{"formula": "substrate-free HfO2 film with a thickness of 6 cation layers, cut parallel to the (111) plane of the polar Pca21 crystal", "case": "polar axis c, 1 OH⁻ on the positive face and 1 H⁺ on the negative face, with 2 Al for Hf and 1 O vacancy per 45 Å² cell, dopants in the outermost cation layer at the negative face", "xc": "one-shot HSE06 on r2SCAN+rVV10 orbitals and geometries", "remark": "not checked against measurements; includes a lasting rearrangement of the host", "ΔE_sol vs. corundum and monoclinic HfO2 [eV per Al]": 0.563}
{"formula": "isolated Sb atom adsorbed at the B-type ledge of Al(111) (triangular microfacet geometry)", "xc": "transition-state theory on PBEsol with r2SCAN+rVV10's prefactor", "remark": "the same calculation in r2SCAN+rVV10 missed its lab check on barriers", "hopping rate per path along the step edge, at its foot, at 25 °C [s⁻¹]": 360, "hopping rate per path along the step edge, at its foot, at 100 °C [s⁻¹]": 29000, "hopping rate per path along the step edge, at its foot, at 250 °C [s⁻¹]": 4.5e+06, "hopping rate per path along the step edge, at its foot, at 400 °C [s⁻¹]": 7.2e+07}
{"formula": "interstitial O near the interface of SiO2 on 4H-SiC(1-100)", "case": "0.0 Å into the 4H-SiC from interface 2, bonded to 1 C + 1 Si at charge +1, bonded to 2 Si at charge -2, Fermi level at the VBM of 4H-SiC, against O2 molecules", "xc": "HISS", "remark": "one site in one model; not checked against measurements", "formation energy for a defect charge of +1 [eV]": -0.82, "formation energy for a defect charge of 0 [eV]": -0.85}
{"formula": "hexagonal La2O3", "sg": "P-3m1", "case": "C on O's site, net spin 1 μB at charge +3 and 2 μB at charge +2, in a metastable form at charge +2", "xc": "r2SCAN", "remark": "one charge is never the lowest (negative U); the host also self-traps holes; such values missed their lab check", "PL band width W(0 K) for hole capture by the +2 state [eV]": 0.42}
{"formula": "hydroxyl-covered (0001) face of alpha-Al2O3 bearing 15.3 bridged OH groups per square nanometre", "case": "surface O atom (bonded to 2 Al, and to B of the adsorbate; 0.1 Å below the adsorbate-free surface's top heavy atom; one of 3 alike) beside the adsorbed product of the step O-H* + (O)2BCl* → (O)3B* + HCl (earlier: BCl3 binds at O-H and loses Cl as HCl, then the grafted group loses Cl as HCl to another O-H), surface coverage 0.73 nm⁻²", "xc": "r2SCAN+rVV10", "remark": "the product may have lower forms", "length of the shortest oxygen–aluminum bond [angstrom]": 1.86, "longest O-Al bond distance [angstrom]": 2.02, "O(surface)-B(adsorbate) bond distance [angstrom]": 1.39}
{"formula": "monoclinic zirconia", "case": "Ru substitutional on Zr, charge +2, spin 1, about C1 symmetry, nucleus: O with 1 Ru at 2.03 Å and 3 Zr at 2.23 to 2.40 Å, 2.03 Å from the atom with the most spin", "xc": "HSE06", "remark": "the ground state is unsure", "¹⁷O isotropic hyperfine coupling constant [MHz]": -5.34, "anisotropic part b of the ¹⁷O hyperfine interaction (A∥ = a_iso + 2b) [MHz]": 5.32, "e²qQ/h for ¹⁷O [MHz]": -6.09, "nuclear quadrupole coupling asymmetry η": 0.34, "integrated spin magnetization in the atom's Voronoi volume [electrons]": 0.079, "net s-electron spin within the atom's projector augmented-wave sphere [electrons]": 0.002}
{"formula": "shorted capacitor of polar (Pca21) Hf0.5Zr0.5O2 (001) on Ti-ended TiN(111) and under Pd(111)", "case": "8 cation planes thick, ordered alloy, rock-salt TiN and fcc Pd strained to fit the film, abrupt single-domain model, polarization counted from cubic fluorite, at the top electrode", "xc": "spin-polarized r2SCAN+rVV10 on geometries relaxed without spin", "remark": "the same calculation in r2SCAN+rVV10 missed its lab check; the top electrode is strained by up to 5.4%; includes any change in the interface's bonding", "n-type SBH difference between polarization states (away from minus toward the electrode) [eV]": -1.30}
{"formula": "gaseous SiMe3(NEtMe)", "case": "name: (ethylmethylamino)trimethylsilane", "xc": "binary-encounter-Bethe (BEB) theory on G0W0 levels//ωB97X-D3(BJ)", "remark": "not checked against measurements", "Maxwellian EII rate coefficient at kT_e = 2 eV [m³/s]": 6.2e-16, "Maxwellian EII rate coefficient at kT_e = 3 eV [m³/s]": 4.9e-15, "Maxwellian EII rate coefficient at kT_e = 5 eV [m³/s]": 3.2e-14, "Maxwellian EII rate coefficient at kT_e = 10 eV [m³/s]": 1.7e-13}
{"formula": "O_i point defect near the interface of a-Al2O3 on a-InGaZn4O7", "case": "6.4 Å from interface 2 in a-InGaZn4O7, bonded to 3 In for q = 0 and to 3 In for q = -2", "xc": "r2SCAN", "remark": "one site in one model; includes a wider rearrangement of the stack; the defect moves or rebonds away from this site; not converged with the cell's size; its depth differs with its charge; the same calculation in HSE06 missed its lab check", "Hubbard U of the defect level, U_eff, with q = -1 as the middle charge state [eV]": -0.27}
{"formula": "monoclinic HfO2", "sg": "P21/c", "case": "S on O's site next to Sr on Hf's site, charge -1, spin 1/2, on the O site with 3 Hf at a mean 2.08 Å, about C1 symmetry, nucleus: O with 3 Hf at 2.09 to 2.15 Å, 2.56 Å from the atom with the most spin", "xc": "DD-PBE0 on HSE06 geometries", "remark": "this charge is never the stable one; the sign means little, as η is near 1", "e²qQ/h for ¹⁷O [MHz]": 1.40}
{"formula": "w-Al0.75Sc0.25N with 2.08% of the anion sites occupied by C and 2.08% by O", "case": "fully relaxed, one Al36Sc12CN46O SQS, lowest unconstrained polarization switching pathway found for 48 f.u.", "xc": "PBEsol", "remark": "not checked against measurements", "ferroelectric switching barrier [meV per formula unit]": 64.7}
{"formula": "cleavage of hydrogen from surface-bound CH3CHCH2N(CH3)CH3, with CH3CHCHN(CH3)CH3 and H both staying adsorbed, on Ni2Al3(10-11) terminated by aluminum", "xc": "r2SCAN+rVV10//rev-vdW-DF2", "remark": "the same calculation in rev-vdW-DF2 missed its lab check", "ETS − EIS, with the adsorbed reactant as initial state [eV]": 1.49}
{"formula": "a shorted capacitor of polar (Pca21) Hf0.5Zr0.5O2 (001) between W(110) electrodes", "case": "8 cation planes thick, ordered alloy, bcc W strained to fit the film, abrupt single-domain model, polarization counted from cubic fluorite, with Nb in place of the metal of the electrode's first plane at its top interface, polarized toward the top interface", "xc": "PBEsol on r2SCAN+rVV10 geometries", "remark": "not checked against measurements", "out-of-plane electric field Ez inside the film (negative if antiparallel to P) [MV/cm]": -1.1}
{"formula": "In-Zn-O in the amorphous phase (In:Zn at. ratio 1:1)", "case": "In atom (bonded to 6 O; 3.55 Å from the defect) at an O vacancy holding two H (charge 0; as two H on metals; the missing O was bonded to 2 In and 2 Zn; nearest metals Zn at 2.0 Å, In at 2.1 Å, Zn at 2.5 Å, In at 2.7 Å and In at 3.4 Å)", "xc": "r2SCAN", "remark": "such values missed their lab check, which had only other elements; a learned potential made the glass; the structure isn't a minimum in HSE06", "quadrupole coupling constant C_Q of ¹¹⁵In [MHz]": -105, "asymmetry parameter of the nuclear quadrupole interaction": 0.27}
{"formula": "homogeneous gas-phase silylation step RuCl4 + SiHCl3 → Ru(SiCl3)Cl3 + HCl", "xc": "transition-state theory with Eckart tunneling on r2SCAN-D4//ωB97X-D3(BJ)", "remark": "not checked against measurements; a ground state's spin is unsure", "log₁₀ of the rate coefficient in cm³ molecule⁻¹ s⁻¹ at 100 °C in the high-pressure limit": -26.2, "log₁₀ of the rate coefficient in cm³ molecule⁻¹ s⁻¹ at 200 °C in the high-pressure limit": -23.7, "log₁₀ of the rate coefficient in cm³ molecule⁻¹ s⁻¹ at 300 °C in the high-pressure limit": -22.1, "log₁₀ of the rate coefficient in cm³ molecule⁻¹ s⁻¹ at 400 °C in the high-pressure limit": -20.9}
{"formula": "the reaction Rh(cod)(Cp)* → Rh(Cp)* + cod* on Rh(211) precovered with 7.9 O per nm²", "case": "1.78 nm² cell, cod: 1,5-cyclooctadiene", "xc": "harmonic transition-state theory on r2SCAN+rVV10//rev-vdW-DF2", "remark": "the same calculation in rev-vdW-DF2 missed its lab check on clean surfaces' barriers; DFT didn't follow the whole path; the slab's lower magnetic state isn't used; may be too fast, as any rise to the separated fragments isn't counted", "log10(sr) at 300 °C, with sr the reactive sticking coefficient without blocking by the layer": -2.2}
{"formula": "gas-phase dissociative ionization e⁻ + Hf(iPr)(NMe2)3 → Hf(iPr)(NMe2)2⁺ (rearranged) + NMe2 + 2 e⁻", "xc": "r2SCAN-D4//ωB97X-D3(BJ)", "remark": "not checked against measurements", "thermodynamic threshold (T = 0 K) [eV]": 9.28}
{"formula": "isolated slab of 4 cation layers cleaved from bulk rutile SnO2 (P42/mnm) along the (110) plane", "case": "2×1 lateral supercell (A = 43 Å²), top and bottom surfaces each carrying 2 HF", "xc": "one-shot HSE06 on r2SCAN+rVV10 orbitals and geometries", "remark": "this method missed its lab check; sensitive to the arrangement of H; the k-mesh can miss a band edge", "ionization energy from the bulk VBM averaged over both surfaces [eV]": 9.40}
{"formula": "amorphous Ga-Zn oxide (Ga:Zn = 2:1)", "case": "O atom (bonded to 3 Ga; 2.47 Å from the defect) at an O vacancy (charge 0; the missing O was bonded to 2 Ga and 2 Zn; nearest metals Zn at 1.6 Å, Zn at 1.6 Å, Ga at 1.9 Å, Ga at 2.5 Å and Ga at 3.5 Å)", "xc": "HSE06 on r2SCAN geometries", "remark": "such values missed their lab check; a learned potential made the glass", "oxygen-17 quadrupolar coupling C_Q [MHz]": 4.43}
{"formula": "isolated Sb adatom at the A-type step (square microfacet) of Re(0001)", "xc": "transition-state theory on RPBE with r2SCAN+rVV10's prefactor", "remark": "the same calculation in r2SCAN+rVV10 missed its lab check on barriers", "hopping rate per path along the step edge, at its foot, at 25 °C [s⁻¹]": 0.044, "hopping rate per path along the step edge, at its foot, at 100 °C [s⁻¹]": 27, "hopping rate per path along the step edge, at its foot, at 250 °C [s⁻¹]": 41000, "hopping rate per path along the step edge, at its foot, at 400 °C [s⁻¹]": 2.4e+06}
{"formula": "cubic CdTe (cadmium telluride)", "sg": "F-43m, No. 216", "case": "uniaxial strain εzz, z ⊥ (111), εxx = εyy = εxy = 0", "xc": "r2SCAN", "stiffness of the softest long-wavelength acoustic mode at a tensile strain of 12% [GPa]": 7.1}
{"formula": "Ru(acac)2(CO)2 adsorbed on Ru(0001) precovered with 7.5 O per nm²", "case": "1.59 nm² cell, acac: acetylacetonate", "xc": "rev-vdW-DF2", "longest C–O bond in the adsorbed species [angstrom]": 1.35, "C–H bond length in the adsorbate [angstrom]": 1.15, "longest Ru–C bond in the adsorbed species [angstrom]": 2.06}
{"formula": "GaP (gallium phosphide)", "case": "Ta substitutional on Ga, μ_tot(q = +1) = 1 μB, μ_tot(q = 0) = 2 μB", "xc": "HISS", "remark": "such values missed their lab check", "reorganization energy in charge state +1, from the optimized geometry of charge state 0 [eV]": 0.12, "Huang–Rhys factor in charge state +1, starting from the geometry of charge state 0": 4.4, "effective vibrational energy ħΩ of the charge +1 state along the +1/0 configuration coordinate [meV]": 25, "reorganization energy in charge state 0, from the optimized geometry of charge state +1 [eV]": 0.12, "Huang–Rhys factor in charge state 0, starting from the geometry of charge state +1": 4.3, "effective vibrational energy ħΩ of the charge 0 state along the +1/0 configuration coordinate [meV]": 26}
{"formula": "C GB diffusion, Σ5 (001) twist boundary in fcc Cu", "xc": "RPBE", "remark": "the same calculation in r2SCAN missed its lab check; may depend on the cell's width", "total activation energy for diffusion along [-130] [eV]": 0.60, "minimum activation energy over directions, referenced to bulk diffusion [eV]": -0.46, "Qgb − Qv + E_seg (minimum over directions, E_seg < 0 for segregation) [eV]": -1.06}
{"formula": "gaseous AsCl", "case": "name: arsenic monochloride", "xc": "binary-encounter-Bethe (BEB) theory on G0W0 levels//ωB97X-D3(BJ)", "remark": "not checked against measurements", "total ionization cross section at an incident electron energy of 70 eV [Å²]": 7.61, "total ionization cross section at an incident electron energy of 100 eV [Å²]": 7.06, "total ionization cross section at an incident electron energy of 200 eV [Å²]": 5.22, "total ionization cross section at an incident electron energy of 500 eV [Å²]": 2.89, "total ionization cross section at an incident electron energy of 1000 eV [Å²]": 1.71}
{"formula": "an O vacancy with added S near the interface of amorphous Al2O3 on amorphous InGaZnO4", "case": "0.7 Å into the amorphous InGaZnO4 from interface 2", "xc": "HSE06", "remark": "one site in one model; a lower structure may be missing; the passivant doesn't stay bonded at the defect; includes a wider rearrangement of the stack; an unsure charge correction; its depth differs with its charge; not checked against measurements", "energy released on binding a free S atom, with the Fermi level at the valence-band maximum of amorphous InGaZnO4 [eV]": 12.53, "sulfur binding energy (positive when bound, relative to the free atom) for a midgap Fermi level in amorphous InGaZnO4 [eV]": 7.28}
{"formula": "In-Zn-O in the amorphous phase (In:Zn at. ratio 2:1)", "case": "O atom (bonded to 3 In and 1 Zn at 2.01 to 2.35 Å), non-defective cell, melt-quench realization 5", "xc": "HSE06 on r2SCAN geometries", "remark": "such values missed their lab check; a learned potential made the glass", "oxygen-17 quadrupolar coupling C_Q [MHz]": 2.65}
{"formula": "Ga-Zn-O in the amorphous phase (Ga:Zn at. ratio 5:1)", "case": "O atom (bonded to 3 Ga; 2.66 Å from the defect) at an O vacancy (charge 0; the missing O was bonded to 3 Ga; nearest metals Ga at 1.3 Å, Ga at 1.4 Å, Ga at 3.0 Å, Ga at 3.2 Å and Ga at 3.5 Å)", "xc": "LAK on r2SCAN geometries", "remark": "such values missed their lab check; a learned potential made the glass; includes a lasting rearrangement of the glass", "oxygen-17 quadrupolar coupling C_Q [MHz]": 6.21}
{"formula": "In-Zn-O in the amorphous phase (In:Zn at. ratio 1:3)", "case": "In atom (with a share of the trapped electrons; neighbours O at 2.20, 2.25, 2.26, 2.27 and 2.38 Å; nearest metal Zn at 2.72 Å; 2.13 Å from the defect) at an O vacancy with one H 3.5 Å away (charge -1; as H on metal; the missing O was bonded to 1 In and 3 Zn; the metals nearest to the vacant site are Zn at 1.5 Å, Zn at 2.0 Å, Zn at 2.1 Å, In at 2.1 Å and In at 3.5 Å)", "xc": "r2SCAN ΔSCF", "remark": "not checked against measurements; a learned potential made the glass; it may ionize in a larger cell; metals trap two of the electrons, and in HSE06 such forms are almost never as stable as charge +1; without the cell's charged background, about 0.2 eV higher per unit of positive charge", "EB(In 3d) − ⟨EB(In 3d, defect-free film)⟩ [eV]": -0.35}
{"formula": "hydrogen interstitial (H_i) in amorphous In-W oxide with In:W = 5:1", "case": "sample #6 (165 atoms), Fermi level at the CBM, relative to ½H2", "xc": "HSE06", "remark": "a learned potential made the glass; not checked against measurements", "lowest defect formation energy over all sites, charge state +1 [eV]": -1.03, "formation energy at the most stable site in charge state -1 (hydride only at charge -1) [eV]": 0.42}
{"formula": "the gas-phase protolysis SiCl3F + HCl → SiCl4 + HF", "xc": "transition-state theory with Eckart tunneling on r2SCAN-D4//ωB97X-D3(BJ)", "remark": "the same calculation in ωB97M-V missed its lab check on rates", "log₁₀ of the rate coefficient in cm³ molecule⁻¹ s⁻¹ at 100 °C in the high-pressure limit": -35.9, "log₁₀ of the rate coefficient in cm³ molecule⁻¹ s⁻¹ at 200 °C in the high-pressure limit": -31.1, "log₁₀ of the rate coefficient in cm³ molecule⁻¹ s⁻¹ at 300 °C in the high-pressure limit": -27.9, "log₁₀ of the rate coefficient in cm³ molecule⁻¹ s⁻¹ at 400 °C in the high-pressure limit": -25.7}
{"formula": "gaseous MeC≡CMe", "case": "name: 2-butyne", "xc": "binary-encounter-Bethe (BEB) theory on G0W0 levels//ωB97X-D3(BJ)", "remark": "not checked against measurements", "total ionization cross section at an incident electron energy of 10 eV [Å²]": 0.0431, "total ionization cross section at an incident electron energy of 12 eV [Å²]": 0.605, "total ionization cross section at an incident electron energy of 15 eV [Å²]": 1.41, "total ionization cross section at an incident electron energy of 20 eV [Å²]": 3.77, "total ionization cross section at an incident electron energy of 30 eV [Å²]": 7.14, "total ionization cross section at an incident electron energy of 50 eV [Å²]": 9.84}